| crystal | symmetry | case | method | magnetization M [μB per atom] |
|---|---|---|---|---|
| SrCaIr2O6 | Amm2 | - | PBE | 0.1 |
| (001) Co surface | Fm-3m, #225 | 5.2 Å slab | WC | 1.8 |
| NaLiSr6Ir2O12 | R32, #155 | - | PW91 | 0.2 |
| (0001) corundum-type V2O3 surface | R-3c, #167 | 4.8 Å slab | WC | 0.8 |